## tetragonal Na2K3Br5 (space group I4/mmm)
DFT-PBE results
direction-averaged hole mass m_h (harmonic mean): 1.497 mₑ
G_VRH: 8.35 GPa
modulus of elasticity (Hill average): 21.10 GPa
C11: 25.13 GPa
C12: 13.11 GPa

## rhombohedral ZrGa2SrO6 (space group R32)
DFT-PBEsol results
direction-averaged hole mass m_h (harmonic mean): 2.117 mₑ

## monoclinic Pb4SSe2Te (space group Pm)
PW91 results
remark: doubtful
direction-averaged hole mass m_h (harmonic mean): 0.231 mₑ

## trigonal AlGa5As6 (space group P3m1), biaxial ε_∥ = +1.2%, (0001) plane
PW91 results
direction-averaged hole mass m_h (harmonic mean): 0.082 mₑ

## orthorhombic AlScYN3 (space group Imm2)
DFT (r2SCAN) results
direction-averaged hole mass m_h (harmonic mean): 0.432 mₑ

## rhombohedral Ga2AlLaO6 (space group R3)
AM05 results
direction-averaged hole mass m_h (harmonic mean): 1.957 mₑ

## manganese titanate-II, under an applied pressure of 2 GPa
BLYP results
remark: doubtful
direction-averaged hole mass m_h (harmonic mean): 4.828 mₑ

## Cd3SeTe2 (space group P3m1), +1% uniaxial strain along [1-100], other dimensions held
DFT-PBE results
remark: doubtful: the gap is so narrow that the bands may be inverted
direction-averaged hole mass m_h (harmonic mean): 0.102 mₑ